{"compound": "c-Si", "system": "Cl(i)-V(Si) associate, N↑ − N↓ equivalent to 1 μB at q = +2 and 0 μB at q = +1", "method": "r²SCAN + one-dimensional multiphonon theory with HSE06 coupling", "remark": "may be a broken-symmetry spin state; one charge would lose its carrier to a band; such values missed their lab check badly, and real capture can be far faster", "direct multiphonon capture cross-section at 300 K (hole capture at charge +1) [cm²]": 1.5e-16}
{"compound": "beta-Si3N4", "space_group": "P63/m", "system": "interstitial Rh, net spin 0 μB at charge -1 and 1 μB at charge -2", "method": "HSE06 + one-dimensional multiphonon theory", "remark": "one charge is never the lowest (negative U); such values missed their lab check badly, and real capture can be far faster", "direct multiphonon capture cross-section at 300 K (electron capture at charge -1) [cm²]": 3.3e-20, "direct multiphonon capture cross-section at 150 K (electron capture at charge -1) [cm²]": 3.9e-22, "direct multiphonon capture cross-section at 450 K (electron capture at charge -1) [cm²]": 2.7e-19, "direct multiphonon capture coefficient at 300 K (electron capture at charge -1) [cm³/s]": 4.6e-13, "activation energy of the capture cross-section near 300 K (electron capture at charge -1) [eV]": 0.15}
{"compound": "InGaZnO4", "space_group": "P2/m", "system": "vacancy of Ga next to interstitial H, with its cations ordered, net spin 1 μB at charge -1 and 0 μB at charge -2", "method": "r²SCAN + one-dimensional multiphonon theory with HSE06 coupling", "remark": "one charge is never the lowest (negative U); depends on where the coupling is taken; such values missed their lab check badly, and real capture can be far faster", "direct multiphonon capture cross-section at 300 K (electron capture at charge -1) [cm²]": 3.7e-21}
{"compound": "monoclinic ZrO2", "space_group": "P21/c", "system": "Ge on Zr's site, net spin 1 μB at charge +1 and 0 μB at charge 0", "method": "HSE06 + one-dimensional multiphonon theory", "remark": "the host also self-traps holes; from an extrapolated curve; such values missed their lab check badly, and real capture can be far faster", "direct multiphonon capture cross-section at 300 K (hole capture at charge 0) [cm²]": 1.4e-16, "direct multiphonon capture cross-section at 150 K (hole capture at charge 0) [cm²]": 1.5e-16, "direct multiphonon capture cross-section at 450 K (hole capture at charge 0) [cm²]": 1.3e-16, "direct multiphonon capture coefficient at 300 K (hole capture at charge 0) [cm³/s]": 8.9e-10, "activation energy of the capture cross-section near 300 K (hole capture at charge 0) [eV]": 0.00}
{"compound": "wurtzite GaN", "system": "Re(Ga) center, N↑ − N↓ equivalent to 2 μB at q = +2 and 1 μB at q = +1", "method": "HSE06 + one-dimensional multiphonon theory", "remark": "from an extrapolated curve; other routes probably dominate; depends on where the coupling is taken; such values missed their lab check badly, and real capture can be far faster", "direct multiphonon capture cross-section at 300 K (electron capture at charge +2) [cm²]": 6e-17, "direct multiphonon capture cross-section at 150 K (electron capture at charge +2) [cm²]": 4.9e-17, "direct multiphonon capture cross-section at 450 K (electron capture at charge +2) [cm²]": 9.4e-17, "direct multiphonon capture coefficient at 300 K (electron capture at charge +2) [cm³/s]": 1.6e-09, "activation energy of the capture cross-section near 300 K (electron capture at charge +2) [eV]": 0.02}
{"compound": "4H-CSi", "system": "Be(C) center, at the k site of C, total magnetic moment 0 μ_B for q = +4 and 1 μ_B for q = +3", "method": "HSE06 + one-dimensional multiphonon theory", "remark": "it has rearranged away from the named sites; an unsure charge correction; the repulsion is overstated; such values missed their lab check badly, and real capture can be far faster", "direct multiphonon capture cross-section at 300 K (hole capture at charge +3) [cm²]": 1.4e-21, "direct multiphonon capture cross-section at 150 K (hole capture at charge +3) [cm²]": 1.5e-23, "direct multiphonon capture cross-section at 450 K (hole capture at charge +3) [cm²]": 1.2e-20, "direct multiphonon capture coefficient at 300 K (hole capture at charge +3) [cm³/s]": 1.3e-14, "activation energy of the capture cross-section near 300 K (hole capture at charge +3) [eV]": 0.15}
{"compound": "monoclinic HfO2", "space_group": "P21/c", "system": "Ru(i) center, total magnetic moment 0 μB for q = 0 and 1 μB for q = -1, metastable configuration at q = 0", "method": "HISS + one-dimensional multiphonon theory with HSE06 coupling", "remark": "a lower electronic state was found; one charge is never the lowest (negative U); such values missed their lab check badly, and real capture can be far faster", "direct multiphonon capture cross-section at 300 K (electron capture at charge 0) [cm²]": 2.8e-15}
{"compound": "wurtzite AlN", "system": "Hg(Al) center, N↑ − N↓ equivalent to 2 μB at q = +1 and 1 μB at q = 0", "method": "DD-r²SCAN + one-dimensional multiphonon theory with HSE06 coupling", "remark": "from an extrapolated curve; other routes probably dominate; such values missed their lab check badly, and real capture can be far faster", "direct multiphonon capture cross-section at 300 K (hole capture at charge 0) [cm²]": 3.6e-18}
{"compound": "alpha-Ge", "system": "Ru(Ge) center, N↑ − N↓ equivalent to 0 μB at q = 0 and 1 μB at q = -1", "method": "DD-r²SCAN + one-dimensional multiphonon theory with HSE06 coupling", "remark": "one charge would lose its carrier to a band; such values missed their lab check badly, and real capture can be far faster", "direct multiphonon capture cross-section at 300 K (electron capture at charge 0) [cm²]": 8.7e-16}
{"compound": "α-Al2O3", "space_group": "R-3c", "system": "P(O) center, total magnetic moment 1 μB for q = +2 and 0 μB for q = +1, metastable configuration at q = +1", "method": "r²SCAN + one-dimensional multiphonon theory with HSE06 coupling", "remark": "one charge is never the lowest (negative U); depends on where the coupling is taken; such values missed their lab check badly, and real capture can be far faster", "direct multiphonon capture cross-section at 300 K (hole capture at charge +1) [cm²]": 8.1e-20}
{"compound": "α-quartz SiO2", "space_group": "P3221", "system": "interstitial H, net spin 0 μB at charge +1 and 1 μB at charge 0", "method": "HISS + one-dimensional multiphonon theory with HSE06 coupling", "remark": "one charge is never the lowest (negative U); one vibration describes it poorly; from an extrapolated curve; other routes probably dominate; such values missed their lab check badly, and real capture can be far faster", "direct multiphonon capture cross-section at 300 K (electron capture at charge +1) [cm²]": 2.4e-17}
{"compound": "β-Ga2O3", "space_group": "C2/m", "system": "Te on O's site, on the O site with 3 Ga neighbours at a mean 1.91 Å, net spin 1 μB at charge +3 and 0 μB at charge +2", "method": "HSE06 + one-dimensional multiphonon theory", "remark": "one charge is never the lowest (negative U); other routes probably dominate; such values missed their lab check badly, and real capture can be far faster", "direct multiphonon capture cross-section at 300 K (electron capture at charge +3) [cm²]": 3.6e-23, "direct multiphonon capture cross-section at 150 K (electron capture at charge +3) [cm²]": 3.6e-24, "direct multiphonon capture cross-section at 450 K (electron capture at charge +3) [cm²]": 3.1e-22, "direct multiphonon capture coefficient at 300 K (electron capture at charge +3) [cm³/s]": 8.1e-16, "activation energy of the capture cross-section near 300 K (electron capture at charge +3) [eV]": 0.12}